Computed values

AgIrO2 [R-3m], (10-14) surface
functional: r²SCAN
surface energy per unit area: 0.98 J/m^2

MgNbIrZn [No. 216], (331) surface plane
functional: r²SCAN
remark: may be polar
surface energy per unit area: 2.03 J/m^2

Ti5Ru10Sn2Si3 [C2/m], (20-1) surface
functional: r2SCAN+rVV10
surface energy per unit area: 2.84 J/m^2

ThRu₂Be₂ [No. 70], (101) surface plane
functional: r²SCAN
surface energy per unit area: 1.64 J/m^2

ScIn₂Se₄ [No. 166], (0001) surface plane
functional: r2SCAN+rVV10
surface energy per unit area: 0.15 J/m^2

Ba₂Sc₂O₅ [No. 46], (310) surface plane
functional: r²SCAN
surface energy per unit area: 1.11 J/m^2

LaMg₂Ni₉ [No. 166], (112̄3) surface plane
functional: r²SCAN
surface energy per unit area: 1.85 J/m^2

CuTaO3 [C2/m], (110) surface
functional: r2SCAN+U+rVV10
surface energy per unit area: 0.97 J/m^2

Ca₇HgO₈ [No. 225], (311) surface plane
functional: r²SCAN
surface energy per unit area: 1.35 J/m^2

Cs₂SnTe₃ [No. 12], (201̄) surface plane
functional: r²SCAN
surface energy per unit area: 0.13 J/m^2

Ta₃Se₂ [No. 139], (001) surface plane
functional: r2SCAN+rVV10
surface energy per unit area: 0.25 J/m^2

Ruddlesden–Popper Cs₂SnI₂Cl₂, (001) surface plane
functional: r2SCAN+rVV10
surface energy per unit area: 0.12 J/m^2

Na₇GdBe₈GaO₄(AsO₄)₇ [No. 5], (100) surface plane
functional: r²SCAN
remark: perhaps lowered by a distortion
surface energy per unit area: 1.03 J/m^2

V₃Be₂Si [No. 63], (130) surface plane
functional: r²SCAN
surface energy per unit area: 2.94 J/m^2

Sr3Ga2Ge4O14 [P321], (10-11) surface
functional: r²SCAN
surface energy per unit area: 1.16 J/m^2

CsGdZnSe₃ [No. 63], (130) surface plane
functional: r2SCAN+rVV10
surface energy per unit area: 0.42 J/m^2

Co2Si [Pnma], (100) surface
functional: r²SCAN
surface energy per unit area: 2.34 J/m^2

HfZrCN [P4/mmm], (001) surface
functional: r²SCAN
surface energy per unit area: 1.70 J/m^2

K₂TaMo₅Te₆ [No. 6], (201̄) surface plane
functional: r²SCAN
surface energy per unit area: 0.19 J/m^2

CrTi2N3 [I4/mmm], (110) surface
functional: r²SCAN
surface energy per unit area: 1.31 J/m^2

GeTe [No. 198], (100) surface plane
functional: r²SCAN
surface energy per unit area: 0.15 J/m^2

Li₃Ca₂PN₄ [No. 11], (102̄) surface plane
functional: r²SCAN
surface energy per unit area: 0.91 J/m^2

IrInSn [No. 216], (110) surface plane
functional: r²SCAN
surface energy per unit area: 1.05 J/m^2

Ga4SnO7 [Pmn21], (111) surface
functional: r²SCAN
surface energy per unit area: 0.96 J/m^2

BaMgO₂ [No. 63], (010) surface plane
functional: r²SCAN
surface energy per unit area: 0.95 J/m^2

IrCu₂Zn [No. 123], (111) surface plane
functional: r²SCAN
surface energy per unit area: 1.74 J/m^2

Cs₆Cu₃MnTa₂Se₄S₈ [No. 70], (011) surface plane
functional: r²SCAN
surface energy per unit area: 0.16 J/m^2

NdAlO3 [Cmcm], (100) surface
functional: r²SCAN
surface energy per unit area: 1.06 J/m^2

Pt₂TlSi [No. 59], (103) surface plane
functional: GGA-PBEsol
surface energy per unit area: 0.92 J/m^2

Cu₂NiSi [No. 64], (101) surface plane, non-spin-polarized
functional: r²SCAN
surface energy per unit area: 1.59 J/m^2

La₂FePd₆ [No. 225], (331) surface plane
functional: r²SCAN
surface energy per unit area: 1.35 J/m^2

Cs₂Ge₂SiO₇ [No. 31], (100) surface plane, a different cut
functional: r2SCAN+rVV10
remark: may be polar
surface energy per unit area: 1.23 J/m^2